Calculated properties

formula	space group	functional	result
Sc$_3$Te$_2$Se	C2/m	DFT (r2SCAN)	mean Bader charge (Sc) 1.52 e; mean Bader charge (Te) -1.40 e; mean Bader charge (Se) -1.76 e
Ca$_2$LaSnN	P4/mmm	DFT (r2SCAN)	absorption of a small sphere in water (400 to 700 nm) 11 μm²/μm³; absorption of a small sphere in water (700 to 1350 nm) 4.7 μm²/μm³
Nb$_2$AuAl	I4/mmm	DFT (r2SCAN)	electrons per atom (filled shells, Nb 4d) 4.4; band centre from the Fermi level (filled shells, Nb 4d) -1.97 eV; electrons per atom (filled shells, Au 5d) 9.4; band centre from the Fermi level (filled shells, Au 5d) -5.44 eV; electrons per atom (filled shells, Al 3p) 2.3; band centre from the Fermi level (filled shells, Al 3p) -3.11 eV
HgCdSe$_2$	Pmn2$_1$	r2SCAN+rVV10	formation energy -0.5 eV per atom